First-principles data

According to PBE, wurtzite MgTe has a CBM effective mass of 0.17 mₑ. At the rev-vdW-DF2 level, Ge4SSeTe2 (space group No. 6) (+3.38% shear strain between [100] and [010]) (remark: doubtful: the gap is so narrow that the bands may be inverted) shows a CBM effective mass of 0.33 mₑ. According to r2SCAN, alpha-V2O5 (space group No. 59) has a CBM effective mass of 2.75 mₑ. At the PBEsol level, HfZr3O8 (space group No. 65) shows a CBM effective mass of 0.79 mₑ. According to WC, HfSiC2 (space group No. 156) (remark: doubtful) has a CBM effective mass of 0.61 mₑ. According to PBE, Mg3Cd4S2Se5 (space group No. 160) has a CBM effective mass of 0.13 mₑ. At the PBE level, LuGaYN3 (space group Imm2) (at 9 GPa) shows a CBM effective mass of 0.33 mₑ. At the PBEsol level, Na4H3F (space group Pm-3m) (-1% uniaxial strain along [110]) shows a CBM effective mass of 0.46 mₑ. At the rev-vdW-DF2 level, α-GeSe shows a CBM effective mass of 0.25 mₑ. At the GFN1-xTB (tight binding) level, W3MoS6Se2 (space group No. 44) (+2% biaxial strain in the (010) plane, other dimensions held) shows a CBM effective mass of 0.69 mₑ. According to LAK, In6AlP5As2 (space group No. 160) has a CBM effective mass of 0.11 mₑ. At the LDA level, Al2PAs (space group No. 160) (+3% uniaxial strain along [0001]) shows a CBM effective mass of 0.32 mₑ. According to PBE, Li4SrSe2I2 (space group No. 123) (-1% uniaxial strain along [110]) has a CBM effective mass of 0.55 mₑ. At the PBE level, Ga5AlN6 (space group Cm) shows a CBM effective mass of 0.18 mₑ. According to PBE, CsKAu2 (space group No. 123) (remark: doubtful: the gap is so narrow that the bands may be inverted) has a CBM effective mass of 0.28 mₑ. At the LDA+U level, Pb2ScVO6 (space group No. 38) shows a CBM effective mass of 1.64 mₑ. According to PBE, CuIn2Se3Br (space group No. 1) (-1% uniaxial strain along [100]) has a CBM effective mass of 0.16 mₑ. At the PBEsol+U level, SrCaSn2O6 (space group No. 123) shows a CBM effective mass of 0.19 mₑ. According to PBE, CdZnW2O8 (space group No. 3) (+3% shear strain between [001] and [010]) has a CBM effective mass of 1.65 mₑ. At the PBE level, MgSnZn2O4 (space group No. 111) (+0.8% uniaxial strain along [001]) (remark: doubtful) shows a CBM effective mass of 0.54 mₑ. According to rev-vdW-DF2, W2Mo2Se3Te5 (space group No. 156) (-0.8% biaxial strain in the (0001) plane) has a CBM effective mass of 0.70 mₑ. According to r2SCAN+rVV10, NaReO4 (space group No. 88) (+2.4% biaxial strain in the (001) plane) has a CBM effective mass of 3.84 mₑ. According to r2SCAN+D3(BJ), beta-ZrNCl (-4.5% biaxial strain in the (0001) plane) has a CBM effective mass of 0.70 mₑ. According to PBE+D3(BJ), Hf2ZrS5Se (space group P3m1) (+1.5% biaxial strain in the (0001) plane, other dimensions held) has a CBM effective mass of 0.73 mₑ.